| crystal | symmetry | case | method | remark | result |
|---|---|---|---|---|---|
| monoclinic hafnia | P21/c, no. 14 | complex of the lithium interstitial and carbon on the oxygen site, in its lowest form at each charge | DD-r²SCAN | not checked against measurements | lowest of the three principal elastic dipole components, charge -1, Fermi level pinned to the VBM (positive = lattice dilation) 6.5 eV; P_2 (principal elastic dipole components ordered P_1 ≤ P_2 ≤ P_3, positive = expansive), q = -1, E_F = E_VBM 7.3 eV; highest principal component of the elastic dipole tensor, P_max (charge state -1, Fermi level at the valence band maximum, positive for expansion of the host) 20.9 eV |
| α-quartz SiO2 | P3221 | Mg on Si's site next to a vacancy of O, in its lowest form at each charge | DD-r²SCAN | the supercell may bias an open shell's anisotropy; not checked against measurements | lowest of the three principal elastic dipole components, charge -1, Fermi level pinned to the VBM (positive = lattice dilation) -0.3 eV; P_2 (principal elastic dipole components ordered P_1 ≤ P_2 ≤ P_3, positive = expansive), q = -1, E_F = E_VBM 3.1 eV; highest principal component of the elastic dipole tensor, P_max (charge state -1, Fermi level at the valence band maximum, positive for expansion of the host) 8.5 eV |
| 3C-silicon carbide | F-43m, no. 216 | silicon–carbon divacancy, in its lowest form at each charge | HSE06 | not checked against measurements | lowest of the three principal elastic dipole components, charge +1, Fermi level pinned to the VBM (positive = lattice dilation) -4.3 eV; P_2 (principal elastic dipole components ordered P_1 ≤ P_2 ≤ P_3, positive = expansive), q = +1, E_F = E_VBM -1.6 eV; highest principal component of the elastic dipole tensor, P_max (charge state +1, Fermi level at the valence band maximum, positive for expansion of the host) 7.4 eV |
| wurtzite gallium(III) nitride | - | iron interstitial, in the lowest form on its migration path | DD-r²SCAN | the supercell may bias an open shell's anisotropy; not checked against measurements | lowest of the three principal elastic dipole components, charge +2, Fermi level pinned to the VBM (positive = lattice dilation) 12.9 eV; P_2 (principal elastic dipole components ordered P_1 ≤ P_2 ≤ P_3, positive = expansive), q = +2, E_F = E_VBM 19.6 eV; highest principal component of the elastic dipole tensor, P_max (charge state +2, Fermi level at the valence band maximum, positive for expansion of the host) 19.6 eV |
| HfZrO4 | Pc | Rh on Hf's site, an ordered alloy, in its lowest form at each charge | DD-r²SCAN | not checked against measurements | lowest of the three principal elastic dipole components, charge -1, Fermi level pinned to the VBM (positive = lattice dilation) -1.8 eV; P_2 (principal elastic dipole components ordered P_1 ≤ P_2 ≤ P_3, positive = expansive), q = -1, E_F = E_VBM -0.2 eV; highest principal component of the elastic dipole tensor, P_max (charge state -1, Fermi level at the valence band maximum, positive for expansion of the host) 6.5 eV |
| β-Si3N4 | P63/m | Si on N's site next to a vacancy of N, in its lowest form at each charge | r2SCAN | not checked against measurements | lowest eigenvalue of the elastic dipole tensor in charge state 0 (positive for lattice expansion) -2.5 eV; middle principal value of the elastic dipole tensor P_ij at q = 0 (positive = expands the crystal) 22.2 eV; largest eigenvalue of the defect force-dipole tensor at charge 0 (positive when the defect expands the lattice) 37.5 eV |
| hexagonal La2O3 | P-3m1 | Zn on La's site next to a vacancy of La, in the lowest form on its migration path | r2SCAN | the pair may not be bound; a rival form or path lies close; not checked against measurements | lowest of the three principal elastic dipole components, charge -4, Fermi level pinned to the VBM (positive = lattice dilation) -1.3 eV; P_2 (principal elastic dipole components ordered P_1 ≤ P_2 ≤ P_3, positive = expansive), q = -4, E_F = E_VBM 3.4 eV; highest principal component of the elastic dipole tensor, P_max (charge state -4, Fermi level at the valence band maximum, positive for expansion of the host) 5.9 eV |
| bixbyite In2O3 | Ia-3 | Ta on In's site, in its lowest form at each charge | r2SCAN | not checked against measurements | lowest of the three principal elastic dipole components, charge +2, Fermi level pinned to the VBM (positive = lattice dilation) -2.0 eV; P_2 (principal elastic dipole components ordered P_1 ≤ P_2 ≤ P_3, positive = expansive), q = +2, E_F = E_VBM -1.9 eV; highest principal component of the elastic dipole tensor, P_max (charge state +2, Fermi level at the valence band maximum, positive for expansion of the host) -1.3 eV |
| wurtzite beryllia | - | oxygen divacancy, in its lowest form at each charge | r2SCAN | not checked against measurements | lowest of the three principal elastic dipole components, charge +1, Fermi level pinned to the VBM (positive = lattice dilation) -3.0 eV; P_2 (principal elastic dipole components ordered P_1 ≤ P_2 ≤ P_3, positive = expansive), q = +1, E_F = E_VBM -2.1 eV; highest principal component of the elastic dipole tensor, P_max (charge state +1, Fermi level at the valence band maximum, positive for expansion of the host) 3.8 eV |
| alpha-aluminum oxide | R-3c, no. 167 | fluorine on the oxygen site, in its lowest form at each charge | HSE06 | not checked against measurements | lowest of the three principal elastic dipole components, charge -1, Fermi level pinned to the VBM (positive = lattice dilation) 3.1 eV; P_2 (principal elastic dipole components ordered P_1 ≤ P_2 ≤ P_3, positive = expansive), q = -1, E_F = E_VBM 12.4 eV; highest principal component of the elastic dipole tensor, P_max (charge state -1, Fermi level at the valence band maximum, positive for expansion of the host) 22.1 eV |
| rutile stannic oxide | - | indium interstitial, in the lowest form on its migration path | HSE06 | a rival form or path lies close; not checked against measurements | lowest of the three principal elastic dipole components, charge +3, Fermi level pinned to the VBM (positive = lattice dilation) 12.1 eV; P_2 (principal elastic dipole components ordered P_1 ≤ P_2 ≤ P_3, positive = expansive), q = +3, E_F = E_VBM 21.0 eV; highest principal component of the elastic dipole tensor, P_max (charge state +3, Fermi level at the valence band maximum, positive for expansion of the host) 29.2 eV |
| beta-gallium(III) oxide | - | rhenium on the gallium site, in its lowest form at each charge | DD-r²SCAN | the supercell may bias an open shell's anisotropy; not checked against measurements | lowest of the three principal elastic dipole components, charge +2, Fermi level pinned to the VBM (positive = lattice dilation) 3.2 eV; P_2 (principal elastic dipole components ordered P_1 ≤ P_2 ≤ P_3, positive = expansive), q = +2, E_F = E_VBM 5.9 eV; highest principal component of the elastic dipole tensor, P_max (charge state +2, Fermi level at the valence band maximum, positive for expansion of the host) 8.8 eV |
| cubic scandia | Ia-3, no. 206 | fluorine interstitial, in the lowest form on its migration path | r2SCAN | not checked against measurements | lowest of the three principal elastic dipole components, charge -1, Fermi level pinned to the VBM (positive = lattice dilation) 4.9 eV; P_2 (principal elastic dipole components ordered P_1 ≤ P_2 ≤ P_3, positive = expansive), q = -1, E_F = E_VBM 8.8 eV; highest principal component of the elastic dipole tensor, P_max (charge state -1, Fermi level at the valence band maximum, positive for expansion of the host) 8.8 eV |
| monoclinic IGZO | P2/m, no. 10 | gold interstitial, with its cations ordered, in the lowest form on its migration path | r2SCAN | depends on the cell's size; a rival form or path lies close; not checked against measurements | lowest of the three principal elastic dipole components, charge +1, Fermi level pinned to the VBM (positive = lattice dilation) 21.0 eV; P_2 (principal elastic dipole components ordered P_1 ≤ P_2 ≤ P_3, positive = expansive), q = +1, E_F = E_VBM 29.1 eV; highest principal component of the elastic dipole tensor, P_max (charge state +1, Fermi level at the valence band maximum, positive for expansion of the host) 36.0 eV |
| w-aluminum nitride | - | arsenic on the aluminum site, in its lowest form at each charge | r2SCAN | not checked against measurements | lowest of the three principal elastic dipole components, charge -2, Fermi level pinned to the VBM (positive = lattice dilation) 11.2 eV; P_2 (principal elastic dipole components ordered P_1 ≤ P_2 ≤ P_3, positive = expansive), q = -2, E_F = E_VBM 20.0 eV; highest principal component of the elastic dipole tensor, P_max (charge state -2, Fermi level at the valence band maximum, positive for expansion of the host) 26.3 eV |
| cubic yttria | - | complex of an oxygen self-interstitial and an oxygen self-interstitial, in its lowest form at each charge | HSE06 | the supercell may bias an open shell's anisotropy; not checked against measurements | lowest of the three principal elastic dipole components, charge +1, Fermi level pinned to the VBM (positive = lattice dilation) 7.7 eV; P_2 (principal elastic dipole components ordered P_1 ≤ P_2 ≤ P_3, positive = expansive), q = +1, E_F = E_VBM 18.2 eV; highest principal component of the elastic dipole tensor, P_max (charge state +1, Fermi level at the valence band maximum, positive for expansion of the host) 22.9 eV |